Formula; Space group; System; Functional; Computed bandgap [eV]
Ti5WMn4; P4/mmm; at 12 GPa; DFT (r2SCAN); 0.00